At the r²SCAN+D3(BJ) level, ZrSn2Se4Te2 in P3m1 (remark: without LO-TO splitting) shows a highest Γ-point phonon frequency of 247 cm⁻¹.